Within r²SCAN+rVV10, the band of the Si-O stretch of OH bonded to Hf and Si (one mode per cell) at the reacting site before the step O-HfCl3* + O → O-HfOCl2* + Cl (earlier: HfCl4 binds at O-H and loses Cl as HCl) on low-cristobalite SiO2(101) (single-silanol coverage: 4.9 nm⁻²) (in-plane cell area of 1.6 nm²) (remark: not checked against measurements; less sure, as it couples to atoms that were held) is found to have an infrared band strength per cell for out-of-plane polarisation of 29 km/mol.